First-principles data

At the DFT-r2SCAN level, phosphorus replacing carbon at the silicon-core 90° Shockley partial basal dislocation in C1 Si1 (P6₃mc, no. 186) (4H polytype, Burgers vector 1/3⟨1-100⟩, line along ⟨11-20⟩, glide plane (0001), core structure: glide set, with the single-period reconstruction, one defect per 12.3 Å of line) shows a shortest interatomic distance to P at the core in charge state +1 of 2.18 Å, a Löwdin atomic charge of P at the dislocation core (defect charge state +1) of -0.16 e, a lowest-energy site to core center distance (q = +1) of 2.4 Å and an excess Voronoi volume of its most stable site in the clean dislocation core, for charge state +1 of 12.9 %.